Calculated properties

We ran DFT (r2SCAN) on CaCuZnMnSe₄ [Pm, #6] and found that its formation energy from the elements is -1.00 eV atom⁻¹.